At the r2SCAN+rVV10 level, wurtzite AlN with Be on 12.5% of the cation sites and Si on 12.5% of the cation sites (stress-free, one quasi-random Al36Be6Si6N48 cell) shows an average Bader charge per Al atom of 2.50 e, an average Bader charge per Si atom of 3.16 e, an average Bader charge per Be atom of 1.73 e and an average Bader charge per N atom of -2.49 e.
At the r2SCAN+rVV10 level, layered hexagonal (held flat) AlN with Mg on 8.33% of the cation sites and Hf on 8.33% of the cation sites (stress-free, one quasi-random Al40Mg4Hf4N48 cell) shows an average Bader charge per Al atom of 2.52 e, an average Bader charge per Mg atom of 1.71 e, an average Bader charge per Hf atom of 2.35 e and an average Bader charge per N atom of -2.44 e.
According to r2SCAN+rVV10, sphalerite-structure AlN:(Zn,Hf) with 16.7 at.% Zn and 16.7 at.% Hf relative to all cations (zero external stress, random alloy modelled by one Al₃₂Zn₈Hf₈N₄₈ SQS) has an average Bader charge per Al atom of 2.49 e, an average Bader charge per Hf atom of 2.30 e, an average Bader charge per Zn atom of 1.06 e and an average Bader charge per N atom of -2.22 e.
According to r2SCAN+rVV10, sphalerite-structure AlN:B (4.17 at.% of cations) (zero external stress, random alloy modelled by one Al₄₆B₂N₄₈ SQS) has an average Bader charge per Al atom of 2.49 e, an average Bader charge per B atom of 2.18 e and an average Bader charge per N atom of -2.48 e.
According to r2SCAN+rVV10, antipolar o-ZrO₂ (Pbca) containing 6.25% Al and 6.25% Y on a cation basis plus compensating V_O on 3.12% of the O sublattice (zero external stress, random alloy modelled by one Zr₂₈Al₂Y₂O₆₂ SQS) has an average Bader charge per Al atom of 2.60 e, an average Bader charge per Zr atom of 2.68 e, an average Bader charge per Y atom of 2.25 e and an average Bader charge per O atom of -1.37 e.
According to r2SCAN+rVV10, layered hexagonal (held flat) Al0.67Sc0.33N with Lu on 2.08% of the cation sites (stress-free, one quasi-random Al31Sc16LuN48 cell) has an average Bader charge per Al atom of 2.51 e, an average Bader charge per Sc atom of 1.88 e, an average Bader charge per Lu atom of 1.90 e and an average Bader charge per N atom of -2.29 e.
At the r2SCAN+rVV10 level, wz-AlN:Ca,V with 8.33% Ca and 4.17% V as percentages of all cation sites (zero external stress, random alloy modelled by one Al₄₂Ca₄V₂N₄₈ SQS) shows an average Bader charge per Al atom of 2.50 e, an average Bader charge per Ca atom of 1.43 e, an average Bader charge per V atom of 2.00 e and an average Bader charge per N atom of -2.38 e.
At the r2SCAN+rVV10 level, wurtzite AlN with Zn on 6.25% of the cation sites and Mo on 2.08% of the cation sites (stress-free, one quasi-random Al44Zn3MoN48 cell) shows an average Bader charge per Al atom of 2.50 e, an average Bader charge per Zn atom of 1.10 e, an average Bader charge per Mo atom of 2.28 e and an average Bader charge per N atom of -2.41 e.